First-principles data

formula	space group	case	method	remark	result
silicon dangling bond back-bonded to three silicon atoms near the interface of HfO₂ with Si(001)	-	0.6 Å into the Si from interface 1, the upper (001) face of Si against HfO2, total charge 0, reaction: Si-H + H2O → Si-OH + H2	r²SCAN + transition-state theory with a kT/h prefactor	one path at one site in one model; not checked against measurements	log10 of the zero-point-energy-corrected forward reaction frequency in Hz (s⁻¹) at 125 °C -7.6; log10 of the zero-point-energy-corrected forward reaction frequency in Hz (s⁻¹) at 400 °C 1.0; base-10 logarithm of the reverse rate constant (s⁻¹) including zero-point energy at 125 °C -7.0; base-10 logarithm of the reverse rate constant (s⁻¹) including zero-point energy at 400 °C 1.4
polar Pca2₁ phase of HfO₂ with 3.12 cat.% Y and H on 1.56% of anion sites	-	stress-free, one quasi-random Hf31YO63H cell, uniform polarization reversal through the tetragonal structure	r2SCAN meta-GGA	the same calculation in r2SCAN+rVV10 missed its lab check; real films switch at far lower fields	intrinsic coercive field from max. dE/dP along the path, forward switching 17.8 MV/cm; backward intrinsic coercive field (maximum-slope estimate from the switching path) 17.1 MV/cm
first transition state in the aqueous cleavage of the Sn-O bond of Sn(OH)3-OZn(OH)(H2O)2 (a cluster model of an oxide of In, Ga, Zn or Sn, such as IGZO or ITO) by H3PO4	-	3 further explicit waters, etchant at 1 mol/L, a path on which the metal first binds the new group; at this point: Sn-O forms	ωB97M-V/SMD//B3LYP-D4	-	Sn–O(leaving group) Wiberg bond index 0.53; IAO charge on the central Sn atom 1.95 e; IAO-derived partial atomic charge on the O being displaced -0.95 e; forming-bond Sn–O Wiberg index 0.07
Ni2Al3	P-3m1	La migration by the vacancy mechanism, on Al's site, paired with a vacancy of Al	r2SCAN meta-GGA	-	net Bader charge of the La atom in the transition state 1.37 e; μ(La) at the transition state 0 Bohr magnetons; saddle-point relaxation volume 7.9 Å³; shortest La-Ni interatomic distance at the saddle point 2.83 Å; shortest La-Al interatomic distance at the saddle point 2.93 Å
low-cristobalite SiO₂(101) carrying 4.9 single (Q³) SiOH groups per 100 Å²	-	reaction B-O-H* + AlMe3 → B-O-AlMe2* + CH4 (next cycle's ligand exchange; following O-H* + BCl3 → O-BCl2* + HCl and then O-BCl2* + H2O → O-BCl(OH)* + HCl and then O-BCl(OH)* + H2O → O-B(OH)2* + HCl; the grafted B is bonded to one O of the surface), 1.63 nm² cell	HSE06-D3(BJ)//r²SCAN+rVV10	r2SCAN+rVV10 missed its lab check on barriers	ΔE‡ relative to the adsorbed reactants 0.71 eV; ΔE_TS (vs. separated reactants) -0.40 eV
cristobalite-like germanium(IV) selenide	#122	Wᵢ defect	r²SCAN+rVV10 with HSE06 band edges	a lower state may be missing; a charge may not be stable; a further charge may be stable	lowest stable charge state -4 e
theta-Al2O3	C2/m	N on O's site next to a vacancy of Al, charge -2, spin 1, on the Al site with 4 O at a mean 1.77 Å and the O site with 3 Al at a mean 1.83 Å, about Cs symmetry, nucleus: Al with 6 O at 1.84 to 1.96 Å, part of the defect, 3.53 Å from the atom with the most spin	PBEsol on HSE06 geometries	-	e²qQ/h of ²⁷Al 4.82 MHz; Voronoi spin population of the atom 0.000 electrons
YAG (Y3Al5O12)	Ia-3d	interstitial Li	HSE06 hybrid DFT	a lower state may be missing; the host's gap may be too narrow; this method missed its lab check	(1+/0) defect level above the top of the valence band 6.04 eV; donor ionization energy (1+/0) 0.25 eV
amorphous Ga₂O₃	-	Ga atom (bonded to 5 O at 1.86 to 2.04 Å), defect-free, quenched sample 8	HSE06 on r²SCAN geometries	such values missed their lab check; a learned potential made the glass; the sign means little, as η is near 1	⁷¹Ga NMR quadrupolar coupling parameter C_Q 8.6 MHz
V_O near the a-HfO₂/1L-WSe₂ interface	-	3.2 Å into the amorphous HfO2 from interface 1, at a site bonded to 3 Hf	HSE06+D3(BJ)	one site in one model; a nearby site is lower; a lower state of another sort isn't counted; the defect moves or rebonds away from this site; a lower structure may be missing; this method missed its lab check	U_eff = E(q+1) + E(q−1) − 2E(q) at q = +1 0.31 eV
aqueous scission of the aluminum–nitrogen bond in AlCl₂(H₂O)-NHAl(OH)₂(H₂O) (a molecular model for AlN) by HF in the presence of H₃O⁺	-	3 further explicit waters, etchant at 1 mol/L, its parts already together, a path on which the metal first binds the new group	LC-ωPBE-D3(BJ)/SMD//B3LYP-D4	this method missed its lab check; the change with temperature is unreliable; the metal has fewer neighbors than in many solids, so may react far more easily than its film; the metal may hold too few waters; ωB97M-V's barriers on metals are below measured ones; forms with a further bridge, which can be much lower, were left out	log₁₀(k_TST/s⁻¹) per bond (80 °C, [preassociated etchant] = 1 M) 3.8
wurtzite AlN co-doped with Zn (16.7% of cation sites) and Si (16.7% of cation sites)	-	(0001) film at -2% biaxial strain, one quasi-random Al32Zn8Si8N48 cell, uniform polarization reversal through the layered hexagonal structure	HSE06 on r²SCAN+rVV10 geometries	-	calculated band gap (at the transition state) 3.54 eV
the aqueous oxidation of the Si-P bond of SiH2(OH)-PH2 (a cluster model of phosphorus-doped silicon) by ClO⁻	-	3 further explicit waters, etchant at 1 mol/L, an alternative to the lowest path found, one-step oxidation	r²SCAN-D4/SMD//B3LYP-D4	this method missed its lab check; only the oxidant's O transfer was searched, and its Cl transfer may be much faster	Gibbs energy of activation at 25 °C taken as the largest increase from the reactants or any preceding minimum 19.1 kJ mol⁻¹
wurtzite AlN with Ga on 12.5% of the cation sites and Y on 12.5% of the cation sites	-	stress-free, one quasi-random Al36Ga6Y6N48 cell, uniform polarization reversal through the layered hexagonal structure	r2SCAN meta-GGA	-	P_sp (half the switching charge along c) 124.8 μC cm⁻²
NH₂/NH-terminated β-Si₃N₄(0001) (6.0 NH₂ nm⁻², 6.0 NH nm⁻²)	-	band of the rock of NH2 bonded to Si (mixed with the wag of NH2 bonded to Hf and Si; the highest in wavenumber of 3 such; one mode per cell) at the reacting site after the step N-HfCl(NH2)2* + NH3 → N-Hf(NH2)3* + HCl (earlier: HfCl4 binds at N-H and loses Cl as HCl, then NH3 replaces the grafted group's Cl with NH2, releasing HCl (twice)), 1.5 nm² cell	r²SCAN+rVV10	such values missed their lab check in r2SCAN+rVV10; the product may have lower forms	wave number (harmonic) 974 cm⁻¹
hexagonal zirconium	#194	vacancy-mediated migration of Ca, on Zr's site, paired with a vacancy of Zr	optB86b-vdW on r²SCAN geometries	not checked against measurements	E_m (3D) 0.71 eV; E_saddle,max (solute hops) − E_min (solute–vacancy pair) 0.19 eV; vacancy–solute binding energy, positive for attraction 0.24 eV